Computed values

PBE0-D3(BJ)/SMD//B3LYP-D4 gives the aqueous cleavage of the Si-H bond of SiH-H on an edge of a ten-atom cage cut from silicon and capped with H, as on a (100) face (a cluster model of silicon) by OH⁻ (associative pathway, 3 additional explicit waters, etchant concentration 1 mol/L) (remark: this method missed its lab check) a Gibbs energy of activation at 25 °C taken as the largest increase from the reactants or any preceding minimum of 68.6 kJ/mol and a log10 k (Eyring, per bond, k in s⁻¹, 25 °C, 1 M etchant) of 0.8.